DFT results

MgCd₂ZnSTe₃ in #38 was studied in DFT-PBEsol, where its Debye temperature derived from elastic moduli equals 187.0 K.
Within DFT-PBEsol, Zn3Se2Te in Imm2 (-1.5% biaxial strain in the (001) plane) (remark: without LO-TO splitting) is found to have a highest-frequency Γ mode without LO–TO splitting of 224 1/cm.
SrAgZn₂Al in #44 was studied in DFT (r2SCAN), where its DOS near EF (about ±0.2 eV) equals 0.487 states/eV per atom, its directionally averaged bare plasma frequency equals 5.802 eV and its (ρλ)_avg over directions equals 11.64 10⁻¹⁶ Ω m².
Within PET-MAD-S 1.6 (machine-learned potential), CaAgMgSi₂ in #119 is found to have an enthalpy of formation of -0.4 eV/atom.
MgPt2In in I4/mmm (-1.5% biaxial strain in the (001) plane) was studied in hybrid DFT (HSE06), where its volume per atom equals 16 Å³/atom.
Sr₂Pb₃GeSb₃As in #8 was studied in DFT-PBEsol, where its bulk modulus B equals 38 GPa.
CdI2-type TiTe₂ (+1.5% [1-100]/[11-20] shear strain) was studied in r2SCAN+D3(BJ)-ATM, where its DOS near EF (about ±0.2 eV) equals 0.428 states/eV per atom, its Fermi velocity averaged over the Fermi surface equals 3.914 10⁵ m/s, its E(ε) − E(0) equals 0.569 meV per atom and its tangential stress equals 0.459 GPa.
Within rSCAN, HfZr₃N in #221 is found to have a volume per atom of 19 Å³/atom.
Within MS2, Nb₂Ru in #139 (remark: doubtful: it includes the strain energy of another functional's geometry) is found to have an enthalpy of formation of -0.2 eV/atom.
CsNbF3 in Pm-3m was studied in r2SCAN+D3(BJ), where its enthalpy of formation equals -2.3 eV/atom.
Within DFT-PBEsol, SrLiAs in P-6m2 is found to have a c13 of 10.17 GPa, a c33 of 90.67 GPa, a c44 of 19.24 GPa, a Voigt-Reuss-Hill Poisson ratio ν_VRH of 0.213, a polycrystalline P-wave velocity of 4.457 km/s and a speed of sound (shear waves, polycrystal) of 2.690 km/s.
InC3O6H3 in R3m was studied in DFT-PBEsol, where its enthalpy of formation equals -1.0 eV/atom.